{"formula": "S substituting for Ti at the coincidence interface of C54 TiSi2(001) with Ta-terminated WC-type TaN(0001)", "case": "most stable site, one solute atom per 1.38 nm², matched at 7:19 surface cells, rotated by 4.2°, TaN strained by -1.2% and -1.8%, with a the shortest axis and c the longest", "xc": "r²SCAN", "remark": "an idealized interface, with no sites tried inside the TaN; the host has moments that may be an artifact", "smallest S-Ta spacing around the S solute [Å]": 2.33, "smallest S-Si spacing around the S solute [Å]": 2.59, "smallest S-N spacing around the S solute [Å]": 3.21, "Bader charge of solute S [e]": -1.09, "Voronoi volume of the S solute [Å3]": 17.1}